1. surface reaction CHCCHC* → CCHCC* + H* over θ-CuAl2(101) (Al/Cu termination): harmonic transition-state theory on r2SCAN+rVV10//rev-vdW-DF2 (remark: the same calculation in rev-vdW-DF2 missed its lab check on barriers) log10 of the forward rate constant in s⁻¹ at 200 °C -2.6, log10 of the forward rate constant in s⁻¹ at 300 °C 0.2, log10 of the forward rate constant in s⁻¹ at 400 °C 2.1, log10 of the reverse reaction rate per site in s⁻¹ at unit coverages and 300 °C 3.1
2. CH2CCHCCH_ads → CH2CCHC_ads + CH_ads on ScSi(010) (Sc/Si-term., c < a < b): harmonic transition-state theory on rev-vdW-DF2 (remark: this method missed its lab check on barriers) log10 of the forward rate constant in s⁻¹ at 200 °C 1.7, log10 of the forward rate constant in s⁻¹ at 300 °C 3.7, log10 of the forward rate constant in s⁻¹ at 400 °C 5.2, log10 of the reverse reaction rate per site in s⁻¹ at unit coverages and 300 °C 6.5, reactive sticking coefficient at 300 °C (log10) 0.0
3. reaction Ni(tmeda)Cl* → NiCl* + tmeda* on Al-terminated Ni2Al3(10-11), tmeda: tetramethylethylenediamine: harmonic transition-state theory on optB88-vdW//rev-vdW-DF2 (remark: the same calculation in rev-vdW-DF2 missed its lab check on barriers; the saddle is mainly another motion than the bond's breaking) log10 of the forward rate constant in s⁻¹ at 200 °C 7.1, log10 of the forward rate constant in s⁻¹ at 300 °C 8.2, log10 of the forward rate constant in s⁻¹ at 400 °C 8.9, log10 of the reverse reaction rate per site in s⁻¹ at unit coverages and 300 °C 10.0
4. CHCHCCHCHCHCCO(a) → CHCHCCHCHCHC(a) + CO(a) on the rhodium (100) surface: harmonic transition-state theory on optB88-vdW//rev-vdW-DF2 (remark: the same calculation in rev-vdW-DF2 missed its lab check on barriers) log10 of the forward rate constant in s⁻¹ at 200 °C 6.2, log10 of the forward rate constant in s⁻¹ at 300 °C 7.5, log10 of the forward rate constant in s⁻¹ at 400 °C 8.4, log10 of the reverse reaction rate per site in s⁻¹ at unit coverages and 300 °C 0.9
5. the reaction Si2H6* → SiH3SiH2* + H* on Si-terminated NbSi2(10-12) precovered with 7.8 CH3 per nm², 1.53 nm² cell: harmonic transition-state theory on r2SCAN+rVV10//rev-vdW-DF2 (remark: the same calculation in rev-vdW-DF2 missed its lab check on clean surfaces' barriers; the surface itself rearranges; an adsorbed state may be short-lived; it may split as it lands; the layer rearranges into a higher form than its reference, and a lower one may exist; may include a further rebuilding of the surface; only an estimate, as no saddle converged) log10 of the forward rate constant in s⁻¹ at 200 °C 10.4, log10 of the forward rate constant in s⁻¹ at 300 °C 10.4, log10 of the forward rate constant in s⁻¹ at 400 °C 10.4
6. the reaction CH3CH(CH3)OH* → CH3CH(CH2)OH* + H* on Ru(0001) precovered with 9.8 CO per nm², 1.02 nm² cell: harmonic transition-state theory on RPBE//rev-vdW-DF2 (remark: may be too fast, as any rise to the separated fragments isn't counted; the reactant is unbound in this method, so this means little) log10 of the forward rate constant in s⁻¹ at 200 °C -1.6, log10 of the forward rate constant in s⁻¹ at 300 °C 0.8, log10 of the forward rate constant in s⁻¹ at 400 °C 2.5
7. hydrogen loss from adsorbed CHOH (CHOH* → COH* + H*) on the Mo/Si-terminated (110) slab of tetragonal MoSi2: harmonic transition-state theory on optB88-vdW//rev-vdW-DF2 (remark: the same calculation in rev-vdW-DF2 missed its lab check on barriers) log10 of the forward rate constant in s⁻¹ at 200 °C 10.9, log10 of the forward rate constant in s⁻¹ at 300 °C 11.4, log10 of the forward rate constant in s⁻¹ at 400 °C 11.7, log10 of the reverse reaction rate per site in s⁻¹ at unit coverages and 300 °C 5.9
8. step Al(acac)Cl_ads → Al(acac)_ads + Cl_ads on the Al/Ru-terminated RuAl(110) slab, acac: acetylacetonate: harmonic transition-state theory on rev-vdW-DF2 (remark: this method missed its lab check on barriers) log10 of the forward rate constant in s⁻¹ at 200 °C 8.3, log10 of the forward rate constant in s⁻¹ at 300 °C 9.6, log10 of the forward rate constant in s⁻¹ at 400 °C 10.4, log10 of the reverse reaction rate per site in s⁻¹ at unit coverages and 300 °C 12.4
9. reaction Mo(CH2CHCH2)Cp(CO)2* + O* → Mo(CH2CHCH2)(CO)2* + cyclo[CH(O)CHCHCHCH]* on Mo(321) precovered with 10.8 O per nm², 1.67 nm² cell: harmonic transition-state theory on rev-vdW-DF2 (remark: this method missed its lab check on clean surfaces' barriers; an adsorbed state may be short-lived; it may split as it lands; the barrier may be far too high, as the path may not begin at the reactant's lowest pose; only an estimate, as no saddle converged; may be too fast, as any rise to the separated fragments isn't counted) log10 of the forward rate constant in s⁻¹ at 200 °C, per site at unit coverages -20.6, log10 of the forward rate constant in s⁻¹ at 300 °C, per site at unit coverages -15.2, log10 of the forward rate constant in s⁻¹ at 400 °C, per site at unit coverages -11.3
10. the reaction RhCl(CO)2* + Si* → Rh(CO)2* + SiCl* on Si-terminated MnP-type RhSi(011) (axes b < a < c) precovered with 12.6 Si per nm², 1.58 nm² cell: harmonic transition-state theory on r2SCAN+rVV10//rev-vdW-DF2 (remark: the same calculation in rev-vdW-DF2 missed its lab check on clean surfaces' barriers; the surface itself rearranges; an adsorbed state may be short-lived; it may split as it lands; the search may have missed a lower arrangement of the layer; may be too fast, as any rise to the separated fragments isn't counted) log10 of the forward rate constant in s⁻¹ at 200 °C, per site at unit coverages 5.3, log10 of the forward rate constant in s⁻¹ at 300 °C, per site at unit coverages 6.6, log10 of the forward rate constant in s⁻¹ at 400 °C, per site at unit coverages 7.6
11. reaction Ir(C2H4)2(acac)* → Ir(CH3C(O)CC(CH3)O)(C2H4)2* + H* on Ir(211) precovered with 1.6 acac per nm², 1.82 nm² cell, acac: acetylacetonate: harmonic transition-state theory on optB88-vdW//rev-vdW-DF2 (remark: the same calculation in rev-vdW-DF2 missed its lab check on clean surfaces' barriers; the layer has a lower arrangement that the search missed; the layer rearranges into a higher form than its reference, and a lower one may exist; the search may have missed a lower arrangement of the layer; may be too fast, as any rise to the separated fragments isn't counted) log10 of the forward rate constant in s⁻¹ at 200 °C 1.9, log10 of the forward rate constant in s⁻¹ at 300 °C 3.6, log10 of the forward rate constant in s⁻¹ at 400 °C 4.9, log10(sr) at 300 °C, with sr the reactive sticking coefficient without blocking by the layer 0.0
12. reaction NH* + O* → OH* + N* on Si/Ti-terminated C54-TiSi2(131) (axes a < b < c): harmonic transition-state theory on rev-vdW-DF2 (remark: this method missed its lab check on barriers) log10 of the forward rate constant in s⁻¹ at 200 °C, per site at unit coverages -6.5, log10 of the forward rate constant in s⁻¹ at 300 °C, per site at unit coverages -3.1, log10 of the forward rate constant in s⁻¹ at 400 °C, per site at unit coverages -0.7, log10 of the reverse reaction rate per site in s⁻¹ at unit coverages and 300 °C 2.9